Formula, Space group, System, Method, Remark, Result
Ni3Fe(0001), "P63/mmc, No. 194", 8.0 Å thick film, hybrid DFT (HSE06), doubtful: it includes the strain energy of another functional's geometry, surface energy 1.78 J/m^2
ZrSe2, Fd-3m, -, DFT (r2SCAN), -, incompressibility 39 GPa